Computed values

r2SCAN gives an H atom (neighbours In at 1.78 Å (which has 5 O), In at 2.03 Å (4 O); nearest O at 2.54 and 2.55 Å) at an O vacancy holding one H (charge -1; as H on metal; the missing O was bonded to 2 In and 1 Zn; nearest metals Zn at 1.4 Å, Ga at 1.5 Å, In at 2.4 Å, Zn at 2.9 Å and Zn at 3.5 Å) in amorphous InGaZnO4 (cooled at 3 K/ps) (remark: such values missed their lab check, which had only other elements; a learned potential made the glass; metals trap two of the electrons, and in HSE06 such forms are almost never as stable as charge +1) a ²H quadrupole coupling C_Q (eQV_zz/h) of 0.052 MHz and a η_Q of 0.48.